First-principles data

OFR2 run on GePb2Si2C4Sn [P1], +0.5% uniaxial strain along [001] finished: atomic volume = 16.2 Å³/atom
vdW-DF3-opt1 run on LaAgNiZn [R3m] finished: average DOS within approximately ±0.2 eV of the Fermi level = 0.618 states/eV per atom, Fermi velocity averaged over the Fermi surface = 4.471 10⁵ m/s
HSE06 hybrid DFT run on Sn2Cd3Se2Te3 [R3m] finished: computed bandgap = 0.00 eV
HSE06 hybrid DFT run on WRuNi2 [I-4m2] finished: elastic tensor component C13 = 247.7 GPa, elastic tensor component C33 = 437.4 GPa, elastic tensor component C44 = 153.4 GPa, Poisson's ratio (Voigt–Reuss–Hill average) = 0.321, polycrystalline longitudinal sound velocity = 5.835 km/s, isotropic aggregate VS = 2.996 km/s
HSE06 hybrid DFT run on BaSrCa2Sb2O [I4mm], -2.4% biaxial strain in the (001) plane finished: min. optical phonon freq. at Γ (imag. as negative) = 64.90 cm-1
r2SCAN+D3(BJ) run on CdMg3S3Se [Pmm2] finished: static k value = 6.9
DFT (PBEsol) run on CaCu3B [P4mm], on the lattice of CaPd3B finished: min. optical phonon freq. at Γ (imag. as negative) = 96.72 cm-1
r2SCAN meta-GGA run on L12 Pt3In [Pm-3m] finished: average DOS within approximately ±0.2 eV of the Fermi level = 0.732 states/eV per atom, Fermi velocity averaged over the Fermi surface = 4.147 10⁵ m/s, Drude plasma energy ħω_p averaged over directions = 5.014 eV, (ρλ)_avg over directions = 9.643 10⁻¹⁶ Ω m²
MACE-MPA-0 (machine-learned potential) run on NiGeO3 [R-3] finished: min. optical phonon freq. at Γ (imag. as negative) = 157.5 cm-1
r2SCAN meta-GGA run on CuNi2Co [P4/mmm] finished: average DOS within approximately ±0.4 eV of the Fermi level = 0.808 states/eV per atom, spin polarisation near the Fermi level = -66.70 %, Γ-point frequency of the computational cell's topmost phonon branch = 296.6 cm-1, largest local spin magnetic moment μ_spin = 2.088 μ_B
r2SCAN meta-GGA run on ordered Ga0.6Al0.4P0.6Sb0.4 [Imm2], under biaxial strain of -1% in the (001) plane finished: strain energy = 1.798 meV atom⁻¹, mean in-plane normal stress in the tension-positive convention = -1.243 GPa
r2SCAN+D4 run on ordered Ba0.5Sr0.5CaOTe [P3m1], under biaxial strain of +2.4% in the (0001) plane (remark: without LO-TO splitting) finished: maximum zone-center phonon frequency (no LO-TO splitting) = 558 cm-1